* AsBi3Mg2Sn4 in Cm, #8: LDA (remark: doubtful: it includes the strain energy of another functional's geometry) energy relative to the composition-weighted average of MgSn2As2 and MgSn2Bi2 in their Cmc21 forms 30.64 meV per atom